DFT results

monoclinic ZrO₂, complex formed by the O vacancy and substitutional Ge on the Zr site, charge -1, spin 1/2, on the O site with 3 Zr at a mean 2.09 Å, about C1 symmetry, nucleus: Zr with 6 O at 2.03 to 2.19 Å, 3.5 Å from the atom with the most spin
functional: HSE06
quadrupole interaction constant eQV_zz/h for zirconium-91: -67.0 MHz
η: 0.36
spin-up minus spin-down electron count in the atom's Voronoi cell: 0.076 electrons
l = 0 projected spin population in the atom's PAW sphere: 0.007 electrons
PAW-sphere p spin population of the atom: 0.003 electrons
integrated d spin density inside the atomic PAW sphere: 0.027 electrons